Computed values

zincblende GeSi / r²SCAN+rVV10 / shear modulus 64 GPa / Young's modulus 154 GPa
Ni4GeAs3 [P6_3/mmc, no. 194], interstitial hydrogen / r²SCAN (remark: in a cell of 16 atoms) / binding energy of one added H atom -0.93 eV / volume that one added H atom takes up 3.4 Å³
CsMg2BiTe [Pnma], interstitial H / the study of a defect (r²SCAN, against HSE06's band edges) / defect's formation energy in mid-gap, under the growth that favours it 1.25 eV
RbVMoO6 [Pnma, no. 62] / r²SCAN / shear modulus 21 GPa / Young's modulus 55 GPa